Simulation summary

At the HSE06 on r²SCAN geometries level, an O atom (of a hydroxyl; neighbours Ga at 1.98 Å (which has 4 O), In at 2.32 Å (5 O); H at 0.962 Å; 0.96 Å from the defect) at interstitial H (charge -1; as a hydroxyl; nearest metals Ga at 2.6 Å, In at 2.9 Å, In at 3.0 Å, Ga at 3.8 Å and Zn at 3.8 Å) in reduced-density amorphous InGaZnO₄ (ρ = 4.75 g cm⁻³) (remark: such values missed their lab check; a learned potential made the glass; metals trap two of the electrons, and in HSE06 such forms are almost never as stable as charge +1) shows a nuclear quadrupole coupling constant C_Q of ¹⁷O of -7.87 MHz and a η (EFG) of 0.53.